Crystal	System	Functional	Remark	QCC C_Q for In-115 [MHz]	η_Q
amorphous InGaZnO4 of low density (5.24 g/cm³)	In atom (neighbours O at 2.10, 2.10, 2.11 and 2.15 Å; H at 1.85 Å; nearest metal Zn at 3.25 Å; 1.85 Å from the defect) at interstitial H (charge -1; as H on metal; nearest metals In at 1.9 Å, In at 2.1 Å, Ga at 3.1 Å, Zn at 3.3 Å and Zn at 3.5 Å)	r2SCAN meta-GGA	such values missed their lab check, which had only other elements; a learned potential made the glass; usually not the lowest form at this charge	199	0.27